Computed values

Formula, System, Functional, Remark, Bond length F-Zr (to the surface) [Å], Height above the adsorbate-free surface's top heavy atom [Å]
"ZrO₂(1̄11) (monoclinic, clean surface)", "F atom (bonded to Zr of the surface) of the adsorbed product of the step WF5* → WF4* + F* (earlier: WF6 dissociates at its bond to F), adsorption density 0.75 nm⁻²", r2SCAN+rVV10, the product may have lower forms, 1.94, 0.6